First-principles data

Q: What does HSE06 give for a germanium dangling bond with two Si back-bonds and one Ge back-bond near the SiO2/Si0.75Ge0.25(001) interface, Si0.75Ge0.25 relaxed (1.4 Å into the Si0.75Ge0.25 from interface 1, total charge +1, reaction: Ge-H + H in a bond of the channel → bare Ge + H2) (remark: one path at one site in one model; this method missed its lab check)?
A: The transition state energy (ETS) with respect to the isolated neutral DB, gaseous H2 and a hole at the Si0.75Ge0.25 valence band edge is 0.88 eV and the product-state energy referenced to the neutral dangling bond alone, gaseous H2 and a hole at the valence band edge of Si0.75Ge0.25 is 0.07 eV.